{"compound": "wurtzite AlN", "space_group": "P63mc", "system": "Ca on Al's site next to Sc on Al's site, charge -1", "method": "r²SCAN", "net atomic charge from Bader analysis for one N atom 1.4 Å from the center of the defect [e]": -2.13, "net atomic charge from Bader analysis for one N atom 2.1 Å from the center of the defect [e]": -2.27, "net atomic charge from Bader analysis for one N atom 2.7 Å from the center of the defect [e]": -2.31, "net atomic charge from Bader analysis for one Al atom 2.7 Å from the center of the defect [e]": 2.40, "net atomic charge from Bader analysis for one N atom 2.8 Å from the center of the defect [e]": -2.31, "net atomic charge from Bader analysis for one Al atom 2.8 Å from the center of the defect [e]": 2.40}